Simulation summary

An Al atom (bonded to O and 2 C, and to 3 O of the surface) of intact adsorbed AlMe2(OiPr) on bare α-Al2O3(0001) (coverage 0.73 per nm²) was studied in r²SCAN+rVV10 (remark: at best metastable, as a reacted form is lower), where its bond length Al-O equals 1.91 Å, its shortest bond length Al-C equals 2.22 Å, its longest bond length Al-C equals 2.24 Å, its shortest bond length Al-O (to the surface) equals 1.90 Å, its longest bond length Al-O (to the surface) equals 1.93 Å and its height above the adsorbate-free surface's top heavy atom equals 1.1 Å.